At the PET-OMat-S (machine-learned potential) level, the (10-10) Al2InP2As surface (No. 186) (slab thickness = 3.5 Å) shows a surface formation energy of 0.48 J m-2.
According to HISS, the (110) surface plane of chromium tantalum carbide Cr2Ta2C3 (No. 12) (slab thickness = 8.6 Å) (remark: doubtful: it includes the strain energy of another functional's geometry) has a surface formation energy of 3.45 J m-2.
According to hybrid DFT (HSE06), the (100) surface of YRhBi2 (P4/nmm) (6.8 Å film) (remark: doubtful: it includes the strain energy of another functional's geometry) has a surface formation energy of 0.73 J m-2.
At the DFT (r2SCAN) level, the (101) surface plane of hafnium tantalum germanide HfTa2Ge2 (No. 127) (slab thickness = 12.5 Å) shows a surface formation energy of 2.37 J m-2.
At the DFT-PBEsol level, the (001) Ca5Se4Te surface (No. 87) (slab thickness = 9.0 Å) shows a surface formation energy of 0.40 J m-2.
According to HSEsol, the (100) surface plane of tin manganese telluride Sn2MnTe4 (No. 12) (slab thickness = 13.5 Å) (remark: doubtful: it includes the strain energy of another functional's geometry) has a surface formation energy of 0.30 J m-2.
According to hybrid DFT (HSE06), the (100) surface plane of Ca3N2 (calcium nitride) (No. 12) (slab thickness = 12.1 Å) has a surface formation energy of 0.89 J m-2.
According to DFT (r2SCAN), the (11-20) surface of BeZn3S2Se2 (R3m) (3.8 Å film) has a surface formation energy of 0.37 J m-2.
According to GAM, the (110) surface plane of TiRhCoSn intermetallic (No. 216) (slab thickness = 6.5 Å) (remark: not the ground state; doubtful: it includes the strain energy of another functional's geometry) has a surface formation energy of 1.76 J m-2.
According to DFT-PBEsol, the (110) surface of La3Pd2Au3 (Cmcm) (7.7 Å film) has a surface formation energy of 1.19 J m-2.
At the PET-OMat-S (machine-learned potential) level, the (010) surface plane of Pd6Ag5Bi intermetallic (No. 65) (slab thickness = 18.7 Å) shows a surface formation energy of 1.11 J m-2.
According to DFT (LDA), the (100) surface plane of U2Co2In intermetallic (No. 127) (slab thickness = 3.7 Å) (remark: doubtful: it includes the strain energy of another functional's geometry) has a surface formation energy of 1.98 J m-2.
At the hybrid DFT (HSE06) level, the (100) surface plane of Mg3IrCu intermetallic (No. 63) (slab thickness = 6.7 Å) (remark: doubtful: it includes the strain energy of another functional's geometry) shows a surface formation energy of 1.18 J m-2.
At the hybrid DFT (HSE06) level, the (11-20) surface plane of Ba2IrNiZn6 intermetallic (No. 166) (slab thickness = 9.9 Å) (remark: doubtful: it includes the strain energy of another functional's geometry) shows a surface formation energy of 0.95 J m-2.
According to rev-vdW-DF2, the (11-20) surface plane of PbHfO3 (lead hafnate) (No. 148) (slab thickness = 11.3 Å) (remark: doubtful: it includes the strain energy of another functional's geometry) has a surface formation energy of 0.96 J m-2.
According to PET-OMat-S (machine-learned potential), the (110) surface plane of AuCu3 intermetallic (No. 47) (slab thickness = 6.4 Å) has a surface formation energy of 1.17 J m-2.
At the DFT (r2SCAN) level, the (10-10) surface plane of Sc2S3 (scandium(III) sulfide) (No. 167) (slab thickness = 3.7 Å) shows a surface formation energy of 0.51 J m-2.
According to DFT (LDA), the (010) AgOF surface (No. 12) (slab thickness = 4.8 Å) (remark: doubtful: it includes the strain energy of another functional's geometry) has a surface formation energy of 0.29 J m-2.
At the HISS level, the (10-10) surface of Ti2Co3Ge (P63/mmc) (8.3 Å film) (remark: doubtful: it includes the strain energy of another functional's geometry) shows a surface formation energy of 2.76 J m-2.
At the MS1 level, the (100) surface plane of SrLa7 intermetallic (No. 71) (slab thickness = 9.2 Å) (remark: doubtful: it includes the strain energy of another functional's geometry) shows a surface formation energy of 0.72 J m-2.
According to hybrid DFT (HSE06), the (100) surface of BaAu2GaAl (I-4m2) (4.5 Å film) (remark: doubtful: it includes the strain energy of another functional's geometry) has a surface formation energy of 0.86 J m-2.
At the r²SCAN+SOC level, the (100) surface plane of yttrium gold copper silicide YAuCuSi2 (No. 119) (slab thickness = 8.1 Å) (remark: doubtful: it includes the strain energy of another functional's geometry) shows a surface formation energy of 1.53 J m-2.
At the BLYP level, the (10-11) surface of LaV6Sn6 (P6/mmm) (8.4 Å film) (remark: doubtful: it includes the strain energy of another functional's geometry) shows a surface formation energy of 0.76 J m-2.
According to DFT (LDA), the (010) surface plane of potassium lithium arsenide KLi2As (No. 59) (slab thickness = 9.9 Å) has a surface formation energy of 0.48 J m-2.
According to r²SCAN+rVV10, the (001) surface plane of titanium vanadium germanide TiVGe (No. 129) (slab thickness = 14.0 Å) has a surface formation energy of 2.19 J m-2.
According to TPSS, the (001) surface plane of RuAl3 intermetallic (No. 136) (slab thickness = 9.8 Å) (remark: doubtful: it includes the strain energy of another functional's geometry) has a surface formation energy of 2.11 J m-2.
At the DFT (r2SCAN) level, the (110) surface of chalcopyrite AgInSe2 (I-42d) (6.4 Å film) shows a surface formation energy of 0.35 J m-2.
According to OFR2, the (100) surface plane of Zr4NiGa intermetallic (No. 97) (slab thickness = 13.3 Å) (remark: doubtful: it includes the strain energy of another functional's geometry) has a surface formation energy of 1.96 J m-2.
At the hybrid DFT (HSE06) level, the (101) surface plane of ZrTi4 intermetallic (No. 87) (slab thickness = 10.5 Å) (remark: doubtful: it includes the strain energy of another functional's geometry) shows a surface formation energy of 2.08 J m-2.
According to r²SCAN+rVV10, the (100) surface of NaLiTe (P4/nmm) (13.4 Å film) has a surface formation energy of 0.51 J m-2.
According to DFT-PBEsol, the (010) surface plane of Y2ZnSn intermetallic (No. 11) (slab thickness = 8.4 Å) has a surface formation energy of 1.20 J m-2.
According to rMS-RPBEl, the (100) Bi2S2Se surface (No. 71) (slab thickness = 12.2 Å) (remark: doubtful: it includes the strain energy of another functional's geometry) has a surface formation energy of 0.13 J m-2.